DFT results

Ir(Me-amd)(CO)2 adsorbed on Ir(111) precovered with 5.6 NH per nm², 1.61 nm² cell, Me-amd: N,N'-dimethylacetamidinate / rev-vdW-DF2 (remark: this method missed its lab check on clean surfaces; the layer has a lower arrangement that the search missed; the search may have missed a lower arrangement of the layer) / ΔE_ads (negative for stable adsorption) -2.43 eV
EtSH adsorbed on bare monoclinic ZrO2(001), molecularly adsorbed at 0.93 per nm² / ωB97M-V//r2SCAN+rVV10 (remark: not checked against measurements; the surface is metastable, as it has a lower form; at best metastable, as a reacted form is lower in r2SCAN+rVV10) / binding energy to the surface (negative if bound) -1.16 eV
SiCl2F2 adsorbed on Co/Si-terminated CoSi2(110) / optB88-vdW//rev-vdW-DF2 (remark: the same calculation in rev-vdW-DF2 missed its lab check) / ΔE_ads (negative for stable adsorption) -0.44 eV / formation energy relative to HF(g), SiH4(g), HCl(g) and H2(g) -4.73 eV
MoO2Cl2 on the clean diamond(100)-(2×1) surface with symmetric dimers, molecularly adsorbed at 0.99 per nm² / ωB97M-V//r2SCAN+rVV10 (remark: the same calculation in r2SCAN+rVV10 missed its lab check; partly dissociated, with a bond stretched by over 18%) / binding energy to the surface (negative if bound) -3.23 eV
HBr adsorbed on bare tetragonal SrTiO3(001), TiO2-ended, coverage 0.83 per nm², intact / r2SCAN+rVV10 (remark: not checked against measurements; the real surface's reconstruction is left out; at best metastable, as a reacted form is lower in r2SCAN+rVV10) / binding energy to the surface (negative if bound) -0.38 eV
Rh(acac)(cod) adsorbed on Rh(111) precovered with 5.1 O per nm², 1.57 nm² cell, acac: acetylacetonate, cod: 1,5-cyclooctadiene / optB88-vdW//rev-vdW-DF2 (remark: the same calculation in rev-vdW-DF2 missed its lab check on clean surfaces) / ΔE_ads (negative for stable adsorption) -2.01 eV / adsorption energy difference from the bare surface (positive if weaker) 0.74 eV
N2 on Cl-precovered Mo(110) (8.9 Cl/nm²), periodic surface cell of 1.12 square nanometres / rev-vdW-DF2 (remark: this method missed its lab check on clean surfaces) / ΔE_ads (negative for stable adsorption) -0.11 eV
Si(OEt)4 adsorbed on a free monolayer of MoS2, with one top S in 16 missing, molecularly adsorbed at 0.72 per nm² / r2SCAN+rVV10 (remark: not checked against measurements) / binding energy to the surface (negative if bound) -0.77 eV